Calculated properties

Formula & Theory & Remark & Structural energy difference ΔE relative to the hcp phase [meV/atom] \\
\hline
fcc ruthenium metal & PBEsol & doubtful: it includes the strain energy of another functional's geometry & 133.6 \\